Simulation summary

Compound  Symmetry  Case  Functional  Result
NbTa₃O₁₀  Pm  -  MACE-MPA-0 (machine-learned potential)  enthalpy of formation -2.9 eV atom⁻¹
BiCsF₆(112̄0) slab  R3̄  t_film = 4.1 Å  HSE06@PBE  ionization potential (IP) 11.2 eV
WPtCu₂O₆  R3̄  neutral W-site vacancy, 40-atom supercell  PBEsol  average outward displacement of the defect's nearest neighbors 0.016 Å; maximum displacement of a host atom from its unrelaxed position 1.240 Å
Pt2GeSi  Pmn21  -  PET-OMat-S (machine-learned potential)  mean atomic volume 16 Å³/atom